formula & symmetry & case & theory & remark & result \\
\hline
Ga3 In1 S1 Se3 & P3m1, no. 156 & As$_{Se}$ (site 1 of 3), substituted fraction x = 1/12 & LDA & doubtful: it includes the strain energy of another functional's geometry & energy of substitution 1.39 eV \\
Al1 As3 Ga1 In1 & C222$_1$, no. 20 & - & GGA-PBEsol & - & enthalpy of formation -0.30 eV atom⁻¹ \\
ordered GeS$_{0.5}$Se$_{0.5}$ & Pmc2$_1$, no. 26 & 2D form, 2-layer slab & optB88-vdW & - & cleaving energy 0.53 J/m^2 \\
NaTl-type NaIn & - & - & LDA & doubtful: it includes the strain energy of another functional's geometry & enthalpy of formation -0.17 eV atom⁻¹ \\
As1 Ga1 In1 P1 & P3m1, no. 156 & Ga$_{In}^{×}$, supercell of 36 atoms & GGA-PBE & - & mean outward displacement of first-shell atoms from the defect site -0.135 Å; largest displacement of a host atom 0.144 Å \\
B2 N1 P1 & R3m, no. 160 & - & LAK & - & conduction-band effective mass 0.42 m_0 \\
alumotantite (aluminum orthotantalate) & - & (010) face, thickness t = 5.6 Å & PBE0@PBE & - & electron affinity 2.09 eV \\
S1 Se1 W1 & - & 2D form & GGA-PBEsol & - & a 3.207 Å; thickness t measured between outermost atomic centres 3.244 Å \\